{"formula": "amorphous Ge22Te62Se16", "xc": "r²SCAN with HSE06's shift", "remark": "a learned potential made the glass", "index of refraction at 1550 nm": 4.137}
{"formula": "amorphous Se₅₃Ge₂₈S₁₉", "xc": "r²SCAN with HSE06's shift", "remark": "a learned potential made the glass", "index of refraction at 1550 nm": 2.325}
{"formula": "amorphous Te₅₆Ge₂₆Se₁₂Sb₆", "xc": "r²SCAN with HSE06's shift", "remark": "a learned potential made the glass", "index of refraction at 1550 nm": 4.233}
{"formula": "amorphous Se₇₁As₁₆Ge₁₃", "xc": "r²SCAN with HSE06's shift", "remark": "a learned potential made the glass", "index of refraction at 1550 nm": 2.590}
{"formula": "amorphous Ge19Se81", "xc": "r²SCAN with HSE06's shift", "remark": "a learned potential made the glass", "index of refraction at 1550 nm": 2.485}
{"formula": "amorphous Ge20Sb19Se33Te28", "xc": "r²SCAN with HSE06's shift", "remark": "a learned potential made the glass", "index of refraction at 1550 nm": 3.633}
{"formula": "amorphous As5Se86Te9", "xc": "r²SCAN with HSE06's shift", "remark": "a learned potential made the glass", "index of refraction at 1550 nm": 2.901}
{"formula": "amorphous Se₆₀Ge₃₁Te₉", "xc": "r²SCAN with HSE06's shift", "remark": "a learned potential made the glass", "index of refraction at 1550 nm": 2.618}